Simulation summary

- TiNbC (space group P3m1): r2SCAN+rVV10 V/N 13.5 Å³ per atom
- Ca3SiN3 (space group R-3): r2SCAN meta-GGA crystallographic density Dx 2.94 g cm⁻³, ΔE vs. competing phases 4 meV per atom, cohesive energy Ec 4.87 eV atom⁻¹
- SnMgCu2S4 (space group Pm): r2SCAN meta-GGA crystallographic density Dx 4.45 g cm⁻³, cohesive energy Ec 3.74 eV atom⁻¹, density of states at the Fermi level 0.164 per eV per atom
- NbNiSe2 (space group P63/mmc): DFT (PBE) maximum local moment m_max 0.59 μB, net magnetization 0.15 T, magnitude of the spin polarisation of the Fermi-level density of states 32 %, magnetic energy difference ΔE = E_other − EFM (lowest-energy other order) 6 meV per magnetic atom
- Be2Lu2SiO7 (space group P-421m): r2SCAN meta-GGA heat of formation -3.41 eV atom⁻¹
- Sc2InAl (space group Fm-3m): r2SCAN meta-GGA V/N 20.8 Å³ per atom
- CsHg2Br5 (space group I4/mcm): HSE06 hybrid DFT calculated E_gap 2.95 eV
- NiAg2Ba2O2Se2 (space group I4/mmm): r2SCAN meta-GGA degree of spin polarisation of a current flowing in the best direction 0.0 %, max. AM spin splitting 0.00 eV, average altermagnetic spin splitting 0.000 eV
- Al2Pt3Sc3Si (space group P-62m): r2SCAN meta-GGA heat of formation -1.05 eV atom⁻¹
- FePO4·H2O (space group C2/c): r2SCAN+U+rVV10 crystallographic density Dx 3.25 g cm⁻³, ΔE vs. competing phases -25 meV per atom
- OsCrBa2O6 (space group P-6m2), transition: Néel: r2SCAN linear response T_N^MFA (linear response) 991 K, paramagnetic Curie temperature θp from linear-response theory -931 K, magnon bandwidth from linear-response theory 219 meV, magnon velocity vm calculated by the linear-response method 66.3 km/s
- Ir2EuLa3Si6 (space group P6/mmm): r2SCAN meta-GGA compression modulus 98 GPa
- ScIr2B (space group Fd-3m), no spin: r2SCAN meta-GGA V/N 14.9 Å³ per atom
- BaPb2PF11 (space group Cmmm): r2SCAN+rVV10 crystallographic density Dx 6.16 g cm⁻³, ΔE vs. competing phases -2 meV per atom, cohesive energy Ec 4.52 eV atom⁻¹
- Ba(OH)2·H2O (space group Pmc21): r2SCAN+rVV10 modulus of rigidity 19 GPa, elastic modulus 50 GPa
- TiMn3Fe3P4 (space group P-6m2): r2SCAN meta-GGA crystallographic density Dx 6.26 g cm⁻³, ΔE vs. competing phases 76 meV per atom, cohesive energy Ec 4.41 eV atom⁻¹, density of states at the Fermi level 0.60 per eV per atom